Calculated properties

ZrV2 (10-10) surface (P6_3/mmc), 4.5-Å-thick slab by r²SCAN => average DOS within approximately ±0.2 eV of the Fermi level 1.282 states/eV per atom
Au3Sn2Ge2 (C2/m), (110) surface, 11.3 Å film by MGGAC => average DOS within approximately ±0.2 eV of the Fermi level 0.343 states/eV per atom